1. Bi2O2ClBr (space group P21/m), atomically thin sheet, 2L: HSE06@PBE electron affinity (EA) 4.59 eV
2. SiGe7 (space group P-43m): Tersoff (force field) arithmetic mean of the Voigt and Reuss shear moduli 57.68 GPa, Young's modulus E in the Hill approximation 138.9 GPa, mixing energy relative to Si and Ge in the Fd-3m structure 3.595 meV per atom, isotropic Poisson ratio (VRH) 0.204, empirically predicted hardness HV 8.709 GPa, polycrystalline longitudinal elastic wave velocity vl 5.572 km s⁻¹
3. NbSiC2 (space group P63mc), Ga_Si center, doped with 25% gallium: DFT (r2SCAN) mean density of states in a window of roughly ±0.4 eV centred on EF 0.314 states/eV per atom
4. LaYAl2O6 (space group Imm2), Sr_La center, 1-in-4 replacement: DFT (PBEsol) cell length a 5.280 Å, unit-cell edge length b 7.474 Å, cell length c 5.320 Å, mean dopant-site bond length (CN = 12) 2.693 Å, ΔV_atom/V_atom -0.084 %
5. BeZnO2(11-20) (space group P3m1), 8.9 Å thick film: HSE06@PBE E_vac − E_VBM 7.43 eV
6. Al2NP(11-20) (space group P3m1), 3.5 Å thick film: DFT (PBEsol) electron affinity (EA) 3.16 eV
7. MgW, film, in (100) orientation,, with a thickness of about 12 Å: DFT (PBE) E_vac − EF 3.61 eV
8. Mg4ZnO5 (space group I4/mmm), (110) surface, 8.5 Å film: rigid-ion Morse (force field) specific surface energy 1.08 J/m2